r2SCAN+rVV10 gives a free-standing (011) film of 8 cation layers cut from polar orthorhombic (Pca21) ZrO2 (polar axis c, at +1.5% biaxial strain, with 1 × (OH⁻ added on the positive face and H⁺ added on the negative face) per 39 Å² cell) (remark: not checked against measurements; sensitive to the arrangement of H; the k-mesh can miss a band edge) an electron affinity (from the bulk band edge, polarization's positive face) of 2.98 eV and an electron affinity (from the bulk band edge, polarization's negative face) of 1.59 eV. one-shot HSE06 on r2SCAN+rVV10 orbitals and geometries gives an isolated slab with 5 metal-atom layers built from bulk P21/c Hf0.5Zr0.5O2 in the (-111) orientation (Hf/Zr alternating plane by plane, after adsorption of 1 NH3 per side per 44 Å² cell) (remark: not checked against measurements; sensitive to the arrangement of H; the k-mesh can miss a band edge) an electron affinity (from the bulk band edge, mean of both faces) of 0.96 eV. r2SCAN+rVV10 predicts that a freestanding (111)-oriented HfO2 thin film 5 cation layers thick, cut from the ferroelectric orthorhombic Pca2_1 phase (c as the polar axis, negative surface decorated with H⁺ and positive surface with OH⁻, 3 of each per 1×2 cell of area 90 Å²) (remark: not checked against measurements; sensitive to the arrangement of H; the k-mesh can miss a band edge) has an electron affinity (from the bulk band edge, polarization's positive face) of 1.66 eV and an electron affinity (from the bulk band edge, polarization's negative face) of 0.82 eV.